Simulation summary

When a neutral Vac_Na center in NaHS in P2₁/m (36 atoms/cell) is calculated with DFT-r2SCAN, the net spin magnetisation per cell is 0.992 μB and the maximum site-projected spin moment is 0.086 μB. When a neutral Vac_S center (site 2 of 3) in ordered HfS₁.₅Se₀.₅ in P3m1 (24 atoms/cell) is calculated with SCAN (remark: doubtful: the moment doesn't fit the electron count, so bands are partly filled on this k-mesh), the net spin magnetisation per cell is 1.126 μB and the maximum site-projected spin moment is 0.165 μB. When a Se_Cl center in LaCl₃ in P3̄ (1 out of 18) is calculated with DFT-PBEsol, the net spin magnetisation per cell is 1 μB and the maximum site-projected spin moment is 0.466 μB. We ran DFT-PBE on a neutral Vac_Mo center in ordered W₀.₅Mo₀.₅S₀.₅Te₁.₅ in P3m1 (24 atoms/cell) (remark: doubtful) and found that its net spin magnetisation per cell is 0.000 μB. When a neutral Va_V center in βII-Li₃VO₄ (32 atoms/cell) is calculated with DFT-PBEsol, the net spin magnetisation per cell is 0.999 μB and the maximum site-projected spin moment is 0.376 μB. We ran DFT-PBE on a Cd_Ga center (next to 1 Ga, 2 Se and 1 Te) in Ga₃Te₂Se in C2/m (1 out of 18) (remark: doubtful) and found that its net spin magnetisation per cell is 0.250 μB and its maximum site-projected spin moment is 0.056 μB. When a neutral Vac_Ga center (6-fold site) in beta-Ga₂O₃ (30 atoms/cell) is calculated with AM05, the net spin magnetisation per cell is 3 μB and the maximum site-projected spin moment is 0.649 μB. When a neutral Cd vacancy (site 2 of 2) in CdZn3O4 in Cm (32-atom cell) is calculated with PBE+D3(BJ)+U, the net spin magnetisation per cell is 1.968 μB and the maximum site-projected spin moment is 0.370 μB. When an Al_Sn center (site 3 of 4) in ordered Sn₂Si₀.₅Ge₀.₅N₄ in Pm (x_Al = 25%) is calculated with DFT-PBE (remark: doubtful), the net spin magnetisation per cell is 0.485 μB and the maximum site-projected spin moment is 0.085 μB. We ran r²SCAN+rVV10 on a neutral Vac_Mo center (site 2 of 3) in ordered W₀.₂₅Mo₀.₇₅Te₂ in Pmm2 (24 atoms/cell) (remark: doubtful: the moment doesn't fit the electron count, so bands are partly filled on this k-mesh) and found that its net spin magnetisation per cell is 0.664 μB and its maximum site-projected spin moment is 0.196 μB. When a S_N center in CsLaNF in R3m (1 out of 7) is calculated with DFT-PBE (remark: doubtful), the net spin magnetisation per cell is 0.475 μB and the maximum site-projected spin moment is 0.011 μB. We ran DFT-PBEsol on Sn substituting for Ga (site 2 of 3) in Ga3AlS6 in R3 (1 in 9) (remark: doubtful) and found that its net spin magnetisation per cell is 0.367 μB and its maximum site-projected spin moment is 0.068 μB.